Computed values

| crystal | symmetry | system | theory | remark | result |
|---|---|---|---|---|---|
| H-terminated 4H-SiC(000-1) with bilayer steps | - | reaction AlCH3(g) + H* → AlH(CH3)* (insertion in a surface bond) at a surface Si atom at a step's edge, 2.62 nm² cell | ωB97M-V//r2SCAN+rVV10 | not checked against measurements | adsorption energy before reaction (negative if bound) -0.44 eV; reaction energy from separated reactants to product -1.04 eV |
| oxidative addition PtCl2(CO)(g) + H2O(g) → PtH(OH)Cl2(CO)(g) | - | - | ωB97X-D3(BJ) | - | r_O–H (broken bond, product geometry) 2.68 Å; MBO(O···H) for the cleaved bond in the product 0.06; new Pt–O bond length in the product 1.91 Å; product Mayer bond order for the newly created Pt–O bond 0.90; new Pt–H bond length in the product 1.51 Å; product Mayer bond order for the newly created Pt–H bond 0.91 |
| OH-terminated amorphous Al2O3 (7.2 OH nm⁻²) | - | surface Al atom (bonded to 5 O, and to O of the adsorbate; 2.0 Å below the adsorbate-free surface's top heavy atom) beside intact adsorbed iPrOH, coverage 0.90 per nm² | r2SCAN on r2SCAN+rVV10 geometries | one small patch, and a learned potential made the glass; the surface is metastable, as it has a lower form | ground-state QTAIM charge of Al 2.52 e; net Bader charge of the core-ionized aluminum atom, core-hole charge included 2.98 e |
| amorphous InGaZnO4 | - | O atom (bonded to 1 In and 2 Ga; 2.69 Å from the defect) at an O vacancy holding two H (charge +2; as one H on metal and a hydroxyl; the missing O was bonded to 3 In and 1 Zn; nearest metals Zn at 1.7 Å, In at 2.2 Å, In at 2.3 Å, In at 2.5 Å and Zn at 3.0 Å) | HSE06 on r2SCAN geometries | such values missed their lab check; a learned potential made the glass | nuclear quadrupole coupling constant C_Q of ¹⁷O -5.01 MHz |
| bare Pt(111) versus methylated amorphous SiO2 (a model of SiOCH), with 2.8 Si-CH3 and 1.4 OH per nm² | - | initial uptake of tricarbonyl(trimethylenemethane)ruthenium after the inhibitor bis(dimethylamino)dimethylsilane (100 Pa; a full layer wherever it stays), precursor at 10 Pa | transition-state theory on r2SCAN+rVV10 (no better than guessing on published processes) | this method missed its lab check on sticking probabilities; first steps on ideal surfaces, not a film's selectivity; one patch of a glass that a learned potential made; the limits are for a further step that takes 1 s or no time; the slab may have a lower form; this approach missed its lab check on selectivity; uptake on Pt(111) may be too high; uptake on SiOCH may be too high | lower limit of the common logarithm of the Pt(111)-to-SiOCH uptake-rate ratio at 150 °C 20.5; maximum log10 ratio of uptake rates, Pt(111) over SiOCH, at 150 °C (upper bound) 21.8 |
| wurtzite GaN | - | gallium–nitrogen divacancy (VGa–VN), charge +2, spin 1, about Cs symmetry, nucleus: Ga with 4 N at 1.93 to 1.94 Å, 1.93 Å from the atom with the most spin, mean of 2 alike | PBEsol on HSE06 geometries | - | net spin within the atom's Voronoi cell 0.003 electrons |
| Be-alloyed rock-salt MgO containing 4 Be in place of Mg per 16 formula units | - | one quasi-random cell, (001) film at +2% biaxial strain, space group P1, pseudocubic axes a ≤ b, single domain at 0 K and fixed strain | PBEsol | the same calculation in r2SCAN+rVV10 missed its lab check; r2SCAN+rVV10 misses the rise in permittivity seen in real (Be,Mg)O films | avg. static dielectric constant κ 10.8; static dielectric constant perpendicular to the film 9.24; εs along a 11.3; static κ along the b axis 11.8; εc(0) 9.27 |
| gaseous InMe2(PH3)⁺ | - | singlet, cation of: dimethyl(phosphine)indium | ωB97X-D3(BJ) | - | Hirshfeld charge on In 0.72 e; q_Hirshfeld per Me ligand -0.05 e; phosphine ligand charge (Hirshfeld) 0.37 e |
| monoclinic O2Zr | - | In replacing Zr (InZr), charge -1, no free-carrier scattering, 1e20 defects/cm³ | PBEsol (partly with r2SCAN force constants) + T-matrix and Boltzmann transport | the same calculation in r2SCAN missed its lab check on dopants that give free carriers; the defect's scattering is probably a little low; the host's anharmonic force constants fit less well than usual | avg. phonon-defect relaxation rate 1/τ_def (f = 1.5 THz) 0.90 ns⁻¹; avg. phonon-defect relaxation rate 1/τ_def (f = 2 THz) 3.0 ns⁻¹; avg. phonon-defect relaxation rate 1/τ_def (f = 3 THz) 25 ns⁻¹; avg. phonon-defect relaxation rate 1/τ_def (f = 4 THz) 47 ns⁻¹; avg. phonon-defect relaxation rate 1/τ_def (f = 6 THz) 41 ns⁻¹; avg. phonon-defect relaxation rate 1/τ_def (f = 8 THz) 59 ns⁻¹ |
| polar orthorhombic HfO2 doped with 6.25% Sc (cation-site basis) with both compensating (1.56%) and uncompensated (1.56%) vacancies on the O sites | - | stress-free, one quasi-random Hf30Sc2O62 cell, single domain, axis 1 the long one and 3 along the polarization as counted from fluorite | r2SCAN | not checked against measurements | e33 piezoelectric coefficient -1.22 C/m²; e31 piezoelectric coefficient -1.51 C/m²; e32 piezoelectric coefficient -1.27 C/m²; e15 piezoelectric coefficient -0.24 C/m²; e24 piezoelectric coefficient 0.63 C/m² |
| aqueous-phase reaction between HCl and Si(OH)(NH2)2(NHSiH3) forming SiH3(NH2) and SiCl(OH)(NH2)2 | - | undissociated molecules at 1 mol/L in pure water, no explicit solvent | DLPNO-CCSD(T)/CBS//B3LYP-D4 plus ωB97M-V/SMD solvation | checked against only a few measurements | ΔrG(25 °C) -38.0 kJ mol⁻¹ |
| 180° domain boundary on (10-10) in wurtzite CdS | - | the zigzag inversion boundary IDB* | r2SCAN | not checked against measurements | σDW 103.8 mJ/m²; areal energy barrier for rigid domain-wall motion by one step 171.6 mJ/m²; ΔP between the adjacent domains 104.7 μC/cm² |
| zinc-blende GaP | F-43m | C replacing Ga (CGa) | HSE06 | a charge may not be stable; this method missed its lab check on levels | ZPL for capture of a valence-band hole (initial charge state 0) 1.18 eV; relaxation energy for hole capture in charge state 0 0.83 eV; mean energy of the phonons coupled to hole capture by a centre of charge 0 19 meV; lower-bound estimate of the Huang–Rhys parameter S for hole trapping in charge state 0 44.1; classical hole capture barrier (q = 0) 0.04 eV |
| cubic Au | Fm-3m | in tension along [110], other stresses relaxed | RPBE | so low a stress is rough, and there may be a later peak | Cauchy stress at 1% tensile strain 0.41 GPa; Cauchy stress at 2.5% tensile strain 0.76 GPa; Cauchy stress at 3.8% tensile strain 0.89 GPa; Cauchy stress at 4.4% tensile strain 0.90 GPa; Cauchy stress at 5% tensile strain 0.91 GPa; Cauchy stress at 5.6% tensile strain 0.88 GPa |
| hydroxylated monoclinic HfO2(-111), with 2.3 terminal OH and 2.3 bridging OH per nm² | - | N atom (bonded to 2 C and Hf) of intact adsorbed Hf(NEtMe)4, coverage 0.76 per nm² | r2SCAN ΔSCF on r2SCAN+rVV10 geometries | its lab check passed, but had no case like this | N 1s core-electron binding energy (CEBE) from the adsorbate-free substrate's vacuum level on a scale anchored to one measured line 402.32 eV |
| methylated amorphous SiO2 (a model of SiOCH), with 2.8 Si-CH3 and 1.4 OH per nm² | - | reaction O-H* + SiHCl3 → O-SiCl3* + H2, 1.45 nm² cell | ωB97M-V//r2SCAN+rVV10 | not checked against measurements; one patch of a glass that a learned potential made; the slab may have a lower form | reaction energy to the adsorbed products, relative to the separated reactants -1.39 eV; reaction energy from the separated reactants to the separated products -1.30 eV; by-product desorption energy 0.09 eV |